With PBEsol ΔSCF on HSE06 geometries, we obtain for an O atom (bonded to 2 Si at 1.61 to 1.64 Å with an angle of 147°; 2.6 Å into the amorphous SiO2 from the Si/SiO2 interface at the channel's lower face) in a stack of film of Hf0.5Zr0.5O2 on SiO2-covered Si(001) (remark: atoms' shifts narrowly missed their lab check; one small model of the interface) a shift in oxygen 1s binding energy from the average for atoms inside the amorphous SiO2 layer atop the channel of -0.03 eV, an initial-state component of the O 1s binding-energy shift, referenced to the average peak position inside the a-SiO2 on the channel's top surface of 0.04 eV and a total minus initial-state O 1s core-level shift, both relative to the mean line inside the amorphous SiO2 on the channel's upper face of -0.07 eV.
With LAK ΔSCF on r²SCAN geometries, we obtain for an O atom (neighbours Ga at 1.78 Å (which has 4 O), Zn at 1.98 Å (4 O), In at 2.08 Å (6 O); 3.25 Å from the defect) at an O vacancy holding one H (charge -1; as H on metal; the missing O was bonded to 2 Ga and 2 Zn; nearest metals Zn at 1.3 Å, Zn at 1.6 Å, Ga at 2.3 Å, In at 2.8 Å and Ga at 3.2 Å) in amorphous InGaZnO4 generated with a cooling rate of 3 K/ps (remark: not checked against measurements; a learned potential made the glass; it may ionize in a larger cell; metals trap two of the electrons, and in HSE06 such forms are almost never as stable as charge +1; without the cell's charged background, about 0.2 eV higher per unit of positive charge) an oxygen 1s core-level binding energy minus its mean value in the film without defects of -0.53 eV.
Calculations on an O interstitial neighboring an O interstitial in monoclinic HfO2 in P21/c (charge -2, atom: O with 3 Hf at 2.06 to 2.28 Å and 4 O at 2.39 to 2.61 Å, 2.4 Å from the defect) with PBEsol ΔSCF on r²SCAN geometries (remark: such values missed their lab check) yield an O 1s core-level shift relative to the same site in the perfect crystal of -0.99 eV and an O 1s core-level shift with respect to the site-averaged pristine bulk value of -1.22 eV.
Calculations on an O atom (bonded to 2 Si at 1.63 to 1.67 Å with an angle of 138°; 3.7 Å from the defect's centre; 0.8 Å into the amorphous SiO2 from the interface) at a Si dangling bond (backed by three Si, a centre of the Pb family) (charge -1; 0.4 Å into the Si from the interface) in a stack of SiO2 on Si(111) with PBEsol ΔSCF on HSE06 geometries (remark: atoms' shifts narrowly missed their lab check; one small model of the interface) yield an O 1s BE shift vs. the same atom without the defect of -0.41 eV, an initial-state part of the defect-induced O 1s BE shift (same atom, with vs. without the defect) of -0.40 eV and a final-state (screening) contribution to the O 1s binding energy shift relative to the same atom in the defect-free structure of -0.01 eV.
Calculations on an O atom (neighbours Ga at 1.85 Å (which has 4 O), Ga at 1.87 Å (4 O), Zn at 1.99 Å (3 O); 2.55 Å from the defect) at an O vacancy (charge 0; the missing O was bonded to 1 In, 2 Ga and 1 Zn; nearest metals In at 1.4 Å, Ga at 1.8 Å, Zn at 2.5 Å, Ga at 2.5 Å and Ga at 3.5 Å) in amorphous In-Ga-Zn oxide (In:Ga:Zn = 1:2:1) with HSE06 ΔSCF on r²SCAN geometries (remark: not checked against measurements; a learned potential made the glass) yield an oxygen 1s core-level binding energy minus its mean value in the film without defects of 0.39 eV.
Calculations on an O atom (neighbours Ga at 1.82 Å (which has 4 O), Ga at 2.06 Å (5 O), Zn at 2.06 Å (4 O), In at 2.25 Å (6 O)) in amorphous phase of In-Ga-Zn-O with 2:2:1 cation stoichiometry (undefected host, quenched structure no. 7) with LAK ΔSCF on r²SCAN geometries (remark: not checked against measurements; a learned potential made the glass) yield an oxygen 1s core-level binding energy minus its mean value in the film without defects of 0.34 eV.
Calculations on an O atom (neighbours Ga at 1.88 Å (which has 4 O), Ga at 1.98 Å (4 O), Ga at 2.05 Å (5 O), Zn at 2.15 Å (4 O); 3.74 Å from the defect) at an O vacancy holding one H (charge -1; as H on metal; the missing O was bonded to 3 Ga; nearest metals Ga at 1.3 Å, Ga at 2.0 Å, Ga at 2.4 Å, Ga at 3.0 Å and Ga at 3.5 Å) in amorphous Ga-Zn oxide (Ga:Zn = 5:1) with r²SCAN ΔSCF (remark: not checked against measurements; a learned potential made the glass; metals trap two of the electrons, and in HSE06 such forms are almost never as stable as charge +1; without the cell's charged background, about 0.2 eV higher per unit of positive charge) yield an oxygen 1s core-level binding energy minus its mean value in the film without defects of 0.27 eV.
Calculations on an O atom (neighbours Ga at 1.86 Å (which has 4 O), Zn at 1.92 Å (4 O), Zn at 2.05 Å (5 O); 2.64 Å from the defect) at an O vacancy holding one H (charge -1; as H on metal; the missing O was bonded to 1 In, 1 Ga and 1 Zn; nearest metals Zn at 1.8 Å, In at 1.8 Å, In at 2.8 Å, In at 2.9 Å and Ga at 3.1 Å) in amorphous phase of In-Ga-Zn-O with 4:2:3 cation stoichiometry with r²SCAN ΔSCF (remark: not checked against measurements; a learned potential made the glass; metals trap two of the electrons, and in HSE06 such forms are almost never as stable as charge +1; without the cell's charged background, about 0.2 eV higher per unit of positive charge) yield an oxygen 1s core-level binding energy minus its mean value in the film without defects of -0.38 eV.
With r²SCAN ΔSCF, we obtain for an O atom (neighbours Ga at 1.86 Å (which has 5 O), Zn at 1.94 Å (4 O), Ga at 2.00 Å (5 O), Zn at 2.08 Å (4 O)) in amorphous phase of In-Ga-Zn-O with 3:1:2 cation stoichiometry (undefected host, quenched structure no. 2) (remark: not checked against measurements; a learned potential made the glass) an oxygen 1s core-level binding energy minus its mean value in the film without defects of 0.65 eV.
Calculations on an O atom (in O2S; bonded to S, and to Si of the surface; accepting an H bond from O) of reacted SO2 (inserted into a surface Si-O bond) on amorphous SiO2 with 4.1 OH groups/nm² (surface coverage 0.69 nm⁻²) with r²SCAN ΔSCF on r²SCAN+rVV10 geometries (remark: not checked against measurements; one small patch, and a learned potential made the glass; the surface is metastable, as it has a lower form; other products may be lower) yield a ΔBE(O 1s) vs. O bonded to S in SO2(g) of -0.86 eV, an O 1s CLS in the initial-state approximation, relative to O bonded to S in isolated SO2 molecules of 0.42 eV and an electronic relaxation part of the oxygen 1s XPS shift, referenced to O attached to S in SO2 vapour of -1.28 eV.
Calculations on an O atom (neighbours Ga at 1.83 Å (which has 4 O), Zn at 1.93 Å (4 O), Zn at 1.97 Å (5 O)) in amorphous gallium-zinc oxide (1:1 Ga:Zn) (undefected host, quenched structure no. 1) with HSE06 ΔSCF on r²SCAN geometries (remark: not checked against measurements; a learned potential made the glass) yield an oxygen 1s core-level binding energy minus its mean value in the film without defects of -0.35 eV.
With r²SCAN ΔSCF, we obtain for an O atom (of a hydroxyl; neighbours Zn at 2.00 Å (which has 4 O), Zn at 2.12 Å (5 O), Zn at 2.19 Å (5 O); H at 0.990 Å; 0.99 Å from the defect) at interstitial H (charge +1; as a hydroxyl; nearest metals Zn at 2.4 Å, Zn at 2.5 Å, Zn at 2.6 Å, Zn at 2.8 Å and Zn at 2.9 Å) in amorphous phase of In-Ga-Zn-O with 1:3:6 cation stoichiometry (remark: a learned potential made the glass; includes a lasting rearrangement of the glass; without the cell's charged background, about 0.2 eV higher per unit of positive charge) an oxygen 1s core-level binding energy minus its mean value in the film without defects of 1.25 eV.
Calculations on an O atom (neighbours Ga at 1.88 Å (which has 4 O), Ga at 1.93 Å (5 O), Ga at 1.98 Å (5 O)) in amorphous indium-gallium oxide (1:1 In:Ga) (undefected host, quenched structure no. 2) with LAK ΔSCF on r²SCAN geometries (remark: not checked against measurements; a learned potential made the glass) yield an oxygen 1s core-level binding energy minus its mean value in the film without defects of 0.65 eV.
With r²SCAN ΔSCF, we obtain for an O atom (neighbours Zn at 1.86 Å (which has 3 O), In at 2.19 Å (5 O), In at 2.28 Å (5 O), In at 2.47 Å (6 O); 3.86 Å from the defect) at an O vacancy (charge 0; the missing O was bonded to 3 In and 1 Ga; nearest metals In at 1.5 Å, In at 1.9 Å, Ga at 2.4 Å, In at 2.8 Å and Zn at 3.2 Å) in amorphous phase of In-Ga-Zn-O with 2:1:1 cation stoichiometry (remark: not checked against measurements; a learned potential made the glass; includes a lasting rearrangement of the glass) an oxygen 1s core-level binding energy minus its mean value in the film without defects of 0.32 eV.
Calculations on substitutional Zr on the Al site in corundum (Al2O3) (charge +1, atom: O with 3 Al at 1.85 to 2.01 Å and 1 Zr at 1.98 Å, 2.0 Å from the defect) with r²SCAN ΔSCF (remark: such values missed their lab check) yield an O 1s core-electron binding energy shift (ΔCEBE) relative to the pristine lattice of 0.63 eV, an O 1s BE shift due to initial-state effects, relative to the perfect lattice of 0.91 eV and a screening contribution to the O 1s binding-energy shift with respect to the pristine crystal of -0.28 eV.
With r²SCAN ΔSCF, we obtain for an O atom (neighbours Ga at 1.92 Å (which has 5 O), In at 2.09 Å (5 O), In at 2.16 Å (6 O), In at 2.47 Å (5 O); 3.69 Å from the defect) at an O vacancy (charge +2; the missing O was bonded to 2 In and 2 Ga; nearest metals In at 2.2 Å, Ga at 2.2 Å, Ga at 2.3 Å, In at 2.4 Å and In at 3.0 Å) in amorphous phase of In-Ga-Zn-O with 3:2:1 cation stoichiometry (remark: not checked against measurements; a learned potential made the glass; includes a lasting rearrangement of the glass; without the cell's charged background, about 0.2 eV higher per unit of positive charge) an oxygen 1s core-level binding energy minus its mean value in the film without defects of -0.34 eV.